First-principles data

Formula, Space group, Case, Functional, Result
NiAs-type scandium monotelluride, P63/mmc, "Ag_Sc, on 1 of 18 sublattice sites", DFT (PBEsol), unit-cell parameter a 4.081 Å; cell parameter along the c axis 6.847 Å; mean distance between the dopant and its 6 nearest neighbours 2.917 Å; atomic volume change ΔΩ/Ω0 0.627 %
Pt2AuZn7, P3m1, "Ni substituting for Pt (8-fold site), 1 in 6", r2SCAN meta-GGA, unit-cell parameter a 4.273 Å; cell parameter along the c axis 10.14 Å; mean distance between the dopant and its 8 nearest neighbours 2.468 Å; atomic volume change ΔΩ/Ω0 -1.341 %